With r2SCAN+rVV10, we obtain for a slab model of the tetragonal ZrO₂ (101) surface (P42/nmc, free-standing, 6 cation layers) (hkl in the 3.6 × 3.6 × 5.2 Å setting, 1×2 supercell, unpassivated, 2 La-substituted Zr sites and 1 O vacancy per 91 Å² cell, dopants in the second cation layer) (remark: not checked against measurements) a solution energy (taking up hexagonal La2O3 and giving off monoclinic ZrO2) of -0.336 eV per La and a change on doping in the vacuum-level step (face near the dopants minus far face) of -0.85 eV.
Calculations on a freestanding Hf₀.₅Zr₀.₅O₂ membrane with (010) faces and 6 cation layers, derived from the polar oIII polymorph (Pca2_1) (polar axis c, Hf and Zr in alternate planes, 2×1 cell, bare, doped with 2 La for Hf and 1 O vacancy per 53 Å² cell, dopants in the outermost cation layer) with r2SCAN on r2SCAN+rVV10 geometries (remark: not checked against measurements; includes a lasting rearrangement of the host) yield a solution energy (taking up hexagonal La2O3 and giving off monoclinic HfO2) of -0.612 eV per La and a change on doping in the vacuum-level step (face near the dopants minus far face) of -2.22 eV.